| crystal | case | theory | remark | result |
|---|---|---|---|---|
| clean (001) surface of germanium with 2×1 periodicity | neutral S atom on Ge's site, surface supercell of 1.28 nm² | rev-vdW-DF2//r²SCAN+rVV10 | r2SCAN+rVV10 missed its lab check; may include the trapping of the dopant's carrier | segregation energy from layer 9 to the surface layer, negative if favorable -2.45 eV; ΔE_seg (L9 → L2), <0 favourable -1.08 eV; segregation energy from layer 9 to layer 3 (between dimer rows), negative if favorable -0.31 eV; ΔE(9→6), negative when favorable -0.11 eV |
| strained Si(001)-2x1:H (−3.0% in-plane, negative for compression) | neutral Te atom on Si's site, surface supercell of 2.22 nm² | HSE06-D3(BJ)//r²SCAN+rVV10 | r2SCAN+rVV10 missed its lab check; its electronic state is in doubt | segregation energy from layer 9 to the surface layer, negative if favorable -0.94 eV; ΔE_seg (L9 → L2), <0 favourable -0.26 eV; segregation energy from layer 9 to layer 3 (between dimer rows), negative if favorable 0.16 eV; E_seg, 9th → 4th layer, between dimer rows (negative if favorable) 0.00 eV; segregation energy from the ninth to the fourth atomic layer (under a dimer row), negative if favourable 0.21 eV; ΔE(9→6), negative when favorable 0.02 eV |